Calculated properties

CsMgBr₃ (space group P6₃/mmc) by r2SCAN+rVV10 => bulk modulus B0 18 GPa